Simulation summary

When Cs1 La1 S2 (space group P6_3/mmc) is calculated with GGA-PBEsol, the elastic constant C33 is 67.00 GPa, the elastic constant C44 is 19.63 GPa, the Poisson's ratio (Hill average) is 0.276, the longitudinal speed of sound in a polycrystal is 3.916 km/s, the transverse speed of sound in a polycrystal is 2.178 km/s and the elastic Debye temperature is 228.9 K.
We ran GGA-PBEsol on Cd3 Mg3 S5 Te1 (space group P3m1) and found that its elastic constant C33 is 83.36 GPa, its elastic constant C44 is 13.89 GPa, its Poisson's ratio (Hill average) is 0.363, its longitudinal speed of sound in a polycrystal is 4.431 km/s, its transverse speed of sound in a polycrystal is 2.054 km/s and its elastic Debye temperature is 235.5 K.
When Ge1 K1 Sb1 (space group P6_3mc) is calculated with GGA-PBEsol, the elastic constant C33 is 43.27 GPa, the elastic constant C44 is 15.06 GPa, the Poisson's ratio (Hill average) is 0.242, the longitudinal speed of sound in a polycrystal is 3.535 km/s, the transverse speed of sound in a polycrystal is 2.063 km/s and the elastic Debye temperature is 216.0 K.
When CaPd3Ge (space group P4mm) is calculated with GGA-PBEsol, the elastic constant C33 is 193.3 GPa, the elastic constant C44 is 38.97 GPa, the Drude plasma energy (mean over directions) is 4.482 eV, the Drude plasma energy (in the basal plane) is 4.161 eV, the Drude plasma energy (along c) is 5.064 eV and the resistivity times mean free path, ρλ (mean over directions) is 19.26 10⁻¹⁶ Ω m².
When Cu1 In1 La2 Si2 (space group P-6m2) is calculated with GGA-PBEsol, the elastic constant C33 is 97.74 GPa, the elastic constant C44 is 52.84 GPa, the Drude plasma energy (mean over directions) is 2.953 eV, the Drude plasma energy (in the basal plane) is 3.427 eV, the resistivity times mean free path, ρλ (mean over directions) is 19.51 10⁻¹⁶ Ω m² and the resistivity times mean free path, ρλ (in the basal plane) is 14.87 10⁻¹⁶ Ω m².
We ran GGA-PBEsol on Ag1 O4 P1 Zn1 (space group I-4) and found that its elastic constant C33 is 53.30 GPa, its elastic constant C44 is 24.12 GPa, its Poisson's ratio (Hill average) is 0.348, its longitudinal speed of sound in a polycrystal is 4.186 km/s, its transverse speed of sound in a polycrystal is 2.023 km/s and its elastic Debye temperature is 284.4 K.
When ordered Mg1.5Zn0.5In (space group P4/mmm) is calculated with GGA-PBEsol, the elastic constant C33 is 74.41 GPa, the elastic constant C44 is 12.52 GPa, the Drude plasma energy (mean over directions) is 9.374 eV, the Drude plasma energy (in the basal plane) is 9.551 eV, the Drude plasma energy (along c) is 9.009 eV and the resistivity times mean free path, ρλ (mean over directions) is 7.778 10⁻¹⁶ Ω m².
We ran GGA-PBEsol on As2 Ca1 Mg2 O8 (space group P-3) and found that its elastic constant C33 is 111.8 GPa, its elastic constant C44 is 19.43 GPa, its Poisson's ratio (Hill average) is 0.358, its longitudinal speed of sound in a polycrystal is 5.963 km/s, its transverse speed of sound in a polycrystal is 2.806 km/s and its elastic Debye temperature is 384.4 K.
We ran HSE06 on CsKOsO4 (space group I-4) and found that its elastic constant C33 is 19.40 GPa, its elastic constant C44 is 2.72 GPa, its Poisson's ratio (Hill average) is 0.370, its longitudinal speed of sound in a polycrystal is 2.314 km/s, its transverse speed of sound in a polycrystal is 1.050 km/s and its elastic Debye temperature is 118.3 K.
When Ag1 Al3 Co2 (space group P4/mmm) is calculated with GGA-PBEsol, the elastic constant C33 is 160.0 GPa, the elastic constant C44 is 86.46 GPa, the Drude plasma energy (mean over directions) is 4.435 eV, the Drude plasma energy (in the basal plane) is 4.191 eV, the Drude plasma energy (along c) is 4.887 eV and the resistivity times mean free path, ρλ (mean over directions) is 12.34 10⁻¹⁶ Ω m².
When Nb1 Ni4 V3 (space group I4/mmm) is calculated with GGA-PBEsol, the elastic constant C33 is 353.9 GPa, the elastic constant C44 is 135.1 GPa, the Poisson's ratio (Hill average) is 0.336, the longitudinal speed of sound in a polycrystal is 6.297 km/s, the transverse speed of sound in a polycrystal is 3.129 km/s and the elastic Debye temperature is 456.0 K.
When SrAg2S2 (space group I4/mmm) is calculated with r²SCAN, the elastic constant C33 is 114.2 GPa, the elastic constant C44 is 7.61 GPa, the Poisson's ratio (Hill average) is 0.366, the longitudinal speed of sound in a polycrystal is 3.992 km/s, the transverse speed of sound in a polycrystal is 1.835 km/s and the elastic Debye temperature is 221.4 K.
We ran GGA-PBEsol on Ni8 W1 (space group I4/mmm) and found that its elastic constant C33 is 331.4 GPa, its elastic constant C44 is 148.7 GPa, its Poisson's ratio (Hill average) is 0.317, its longitudinal speed of sound in a polycrystal is 5.899 km/s, its transverse speed of sound in a polycrystal is 3.051 km/s and its elastic Debye temperature is 459.3 K.
We ran GGA-PBEsol on Al2 C1 N1 Ta4 (space group P-3m1) and found that its elastic constant C33 is 356.5 GPa, its elastic constant C44 is 159.8 GPa, its Poisson's ratio (Hill average) is 0.256, its longitudinal speed of sound in a polycrystal is 5.617 km/s, its transverse speed of sound in a polycrystal is 3.216 km/s and its elastic Debye temperature is 443.0 K.
When Au1 Ru2 Ti3 (space group P4/mmm) is calculated with GGA-PBEsol, the elastic constant C33 is 225.6 GPa, the elastic constant C44 is 79.93 GPa, the Drude plasma energy (mean over directions) is 4.231 eV, the Drude plasma energy (in the basal plane) is 4.608 eV, the Drude plasma energy (along c) is 3.352 eV and the resistivity times mean free path, ρλ (mean over directions) is 10.61 10⁻¹⁶ Ω m².
We ran GGA-PBEsol on P3 Pd1 Zr2 (space group P-4m2) and found that its elastic constant C33 is 212.9 GPa, its elastic constant C44 is 21.20 GPa, its Poisson's ratio (Hill average) is 0.361, its longitudinal speed of sound in a polycrystal is 5.763 km/s, its transverse speed of sound in a polycrystal is 2.690 km/s and its elastic Debye temperature is 352.4 K.
When Ti2V2Ir (space group I4/mmm) is calculated with GGA-PBEsol, the elastic constant C33 is 310.7 GPa, the elastic constant C44 is 74.70 GPa, the Drude plasma energy (mean over directions) is 4.383 eV, the Drude plasma energy (in the basal plane) is 5.023 eV, the Drude plasma energy (along c) is 2.675 eV and the resistivity times mean free path, ρλ (mean over directions) is 8.570 10⁻¹⁶ Ω m².
When Ba3 F1 In1 O4 (space group I4/mcm) is calculated with GGA-PBEsol, the elastic constant C33 is 143.1 GPa, the elastic constant C44 is 33.04 GPa, the Poisson's ratio (Hill average) is 0.306, the longitudinal speed of sound in a polycrystal is 4.340 km/s, the transverse speed of sound in a polycrystal is 2.295 km/s and the elastic Debye temperature is 293.5 K.
We ran GGA-PBEsol on SrYAu2Cu2 (space group P-3m1) and found that its elastic constant C33 is 78.66 GPa, its elastic constant C44 is 22.08 GPa, its Drude plasma energy (mean over directions) is 4.636 eV, its Drude plasma energy (in the basal plane) is 5.205 eV, its Drude plasma energy (along c) is 3.212 eV and its resistivity times mean free path, ρλ (mean over directions) is 12.47 10⁻¹⁶ Ω m².
We ran HSE06 on In3 Mg2 Ru1 (space group R-3m) and found that its elastic constant C33 is 175.7 GPa, its elastic constant C44 is 54.27 GPa, its highest zone-centre vibration of the computed cell is 264.7 cm⁻¹, its Poisson's ratio (Hill average) is 0.305, its longitudinal speed of sound in a polycrystal is 4.392 km/s and its transverse speed of sound in a polycrystal is 2.327 km/s.
When B1 La1 Pt1 Rh2 (space group P4/mmm) is calculated with GGA-PBEsol, the elastic constant C33 is 337.2 GPa, the elastic constant C44 is 34.12 GPa, the Poisson's ratio (Hill average) is 0.360, the longitudinal speed of sound in a polycrystal is 4.727 km/s, the transverse speed of sound in a polycrystal is 2.211 km/s and the elastic Debye temperature is 297.2 K.
We ran GGA-PBEsol on Br4 Cs1 H2 Rb1 (space group I422) and found that its elastic constant C33 is 15.36 GPa, its elastic constant C44 is 4.85 GPa, its Poisson's ratio (Hill average) is 0.300, its longitudinal speed of sound in a polycrystal is 2.291 km/s, its transverse speed of sound in a polycrystal is 1.223 km/s and its elastic Debye temperature is 128.3 K.
When As2 Pb2 S1 Te4 (space group R3m) is calculated with rVV10, the elastic constant C33 is 43.86 GPa, the elastic constant C44 is 5.73 GPa, the Poisson's ratio (Hill average) is 0.359, the longitudinal speed of sound in a polycrystal is 2.759 km/s, the transverse speed of sound in a polycrystal is 1.293 km/s and the elastic Debye temperature is 137.6 K.
When Ge2 O6 Sn1 (space group P-31m) is calculated with LDA, the elastic constant C33 is 291.2 GPa, the elastic constant C44 is 127.8 GPa, the Poisson's ratio (Hill average) is 0.275, the longitudinal speed of sound in a polycrystal is 7.495 km/s, the transverse speed of sound in a polycrystal is 4.175 km/s and the elastic Debye temperature is 638.8 K.